Crystal & System & Method & Remark & Barrier height [eV] & E$_b$,rev referenced to the adsorbed products [eV] \\
\hline
amorphous SiO$_2$ with 4.1×10¹⁴ OH/cm² & reaction O-H* + O-GeF3* → (O)2GeF2* + HF (later ligand exchange; following O-H* + GeF4 → O-GeF3* + HF; the grafted Ge is bonded to one O and one OH of the surface), 1.45 nm² cell & rev-vdW-DF2//r2SCAN+rVV10 & r2SCAN+rVV10 missed its lab check on barriers; one patch of a glass that a learned potential made & 0.87 & 0.45 \\